compound & space group & system & lab value & functional & remark & result \\
\hline
CuAu-ordered In$_{0.5}$Ga$_{0.5}$Sb & - & - & In0.5Ga0.5Sb (alloy, F-43m): band gap 0.34 eV & r²SCAN+rVV10 & - & computed lowest direct bandgap 0.09 eV \\
PtCa$_2$O$_4$(0 1 0) & Cmmm, no. 65 & - & - & r2SCAN & - & surface energy σ 1.19 J/m2 \\
ZrTiMo & I4mm & - & - & r2SCAN & the magnetic order is undecided & net magnetization 0.22 μ_B/atom \\
uzonite (tetraarsenic pentasulfide) & - & (0 1 2) facet & - & r²SCAN+rVV10 & - & surface energy σ 0.19 J/m2 \\
CdSiAsP(0 1 3) & I2$_1$2$_1$2$_1$, no. 24 & - & - & r2SCAN & - & surface energy σ 0.76 J/m2 \\
Zr$_4$BN$_3$ & Pm-3m, no. 221 & Sb at infinite dilution & - & r2SCAN & - & Sb solution energy E$_{sol}$ 4.58 eV; dissolution energy of antimony at saturation 6.21 eV; change in supercell volume due to one Sb atom 26.5 Å^3 \\
thortveitite-type cobalt pyroarsenate & - & - & - & r2SCAN & - & computed E$_{gap}$ 1.75 eV \\
TaCu$_3$TeSe$_2$S(1 1 0) & Cm, no. 8 & - & - & r²SCAN+rVV10 & - & semilocal EA 3.01 eV; ionisation energy I at the semilocal level 4.54 eV \\
Nb$_2$Mg$_3$O$_8$ & I4$_1$/a, no. 88 & - & - & HSE06 & - & computed lowest direct bandgap 5.44 eV; computed band gap with SOC 5.37 eV; ρ$_{calc}$ 4.37 g/cc; decomposition energy (negative if stable) 61 meV/atom \\
Nb$_8$CuLi$_3$O$_{22}$(0 1 -2) & P1, no. 1 & - & - & r2SCAN & perhaps lowered by a distortion & surface energy σ 0.88 J/m2 \\
CoSc$_2$Si$_2$(0 0 1) & C2/m, no. 12 & nonmagnetic calculation & - & PBEsol & - & surface energy σ 1.67 J/m2 \\
Ga$_2$Mg$_2$SrN$_4$ & C2/m, no. 12 & - & - & HSE06 & - & volume 12.9 Å^3/atom \\
In$_7$Pt$_4$La$_3$(0 0 1) & C2/m, no. 12 & - & - & r2SCAN & - & surface energy σ 0.93 J/m2 \\
In$_4$BiSe$_3$ & I4/mmm, no. 139 & - & - & r²SCAN+rVV10 & - & bulk elastic modulus 58 GPa \\
Ta$_2$Zr$_4$C$_5$ & R-3m, no. 166 & - & - & r2SCAN & - & average surface energy γ$_{avg}$ of the Wulff particle 1.90 J/m2; surface area fraction of the dominant form on the equilibrium crystal shape 96.8 %; Wulff shape flatness 1; Wulff shape elongation 1.06; sphericity of the Wulff shape 0.81; E$_{form}$ (5 nm NP) -0.676 eV per atom \\
HfZnN$_2$ & Pna2$_1$, no. 33 & - & - & HSE06 & - & volume 13.5 Å^3/atom \\